Computed values

Crystal & Space group & Theory & Formation energy [eV/atom] \\
\hline
tetragonal ZrIrRhIn & I-4m2 & rSCAN & -0.80 \\
tetragonal CdHgZn$_{2}$S$_{4}$ & I-4 & GGA-PBEsol & -0.62 \\
trigonal HfSn$_{3}$S$_{3}$Se$_{5}$ & P3m1 & DFT-LDA & -0.67 \\
CaAl2As2 & R-3m & GGA-PBEsol & -0.66 \\
orthorhombic Cs$_{2}$TiSe$_{3}$ & Cmcm & MACE-MPA-0+D3(BJ) (machine-learned potential) & -1.30 \\
cubic Zr$_{3}$TiO & Pm-3m & SCAN+rVV10 & -1.23 \\
monoclinic Ga$_{4}$Al$_{3}$N$_{5}$As$_{2}$ & Cm & GGA-PBEsol & -0.53 \\
TaNbMo2C2 & P3m1 & r²SCAN & -0.42 \\